Calculated properties

aqueous species Cu(SO4)2³⁻, linear, singlet, ligand bound by 2 sulfuryl O; ligand, in any protonation state: sulfate by ωB97M-V/SMD//B3LYP-D4 with no outer waters → Wiberg bond order from Cu to the ligand's sulfuryl O 0.24
aqueous [Cu(CH3O3S)(H2O)5]⁺, octahedral, doublet, ligand bound by 1 sulfuryl O; ligand, in any protonation state: methanesulfonate by ωB97M-V/SMD//B3LYP-D4 with no outer waters → Wiberg bond order from Cu to the ligand's sulfuryl O 0.20, smallest Wiberg bond order among the Cu–OH2 bonds 0.07, maximum Cu–OH₂ Wiberg bond index 0.19